Simulation summary

crystal	space group	case	functional	remark	peak relaxation-time-normalized power factor at 300 K with S at least 100 μV K⁻¹ in absolute value [×10¹⁰ W/(m K² s)]
monoclinic Ag$_{2}$HgSiTe$_{2}$Se$_{2}$	C2	electrons	r2SCAN + SOC	The undoped crystal's own electrons and holes change the coefficient by 10 μV/K or more up to 10¹⁹ per cm³ at 900 K, and the second set's often at heavier doping and lower temperature too. Those values hang on the gap, and on giving electrons and holes the same relaxation time. r2SCAN usually makes a gap too narrow. HSE06 gives these bands a gap of 0.88 eV	1.5